First-principles data

formula	symmetry	method	main peak of electron energy loss by TDDFT [eV]
InIr<sub>2</sub>O<sub>6</sub>	P2<sub>1</sub>/m	time-dependent r2SCAN	29.8